DFT results

Q: What does r²SCAN+rVV10 give for InBNP (P3m1)?
A: The ΔH_f is -0.06 eV per atom.

In experiments on MgAl2O4 (spinel, Fd-3m), the formation enthalpy is -2288 kJ/mol (298 K).
Q: What does GGA-PBEsol give for MgAl2O4 (I4/mmm)?
A: The ΔH_f is -2.00 eV per atom.